| crystal | symmetry | method | calculated band gap [eV] |
|---|---|---|---|
| Mg3Hg3Se2Te4 | P3m1 | HSE12s | 0.83 |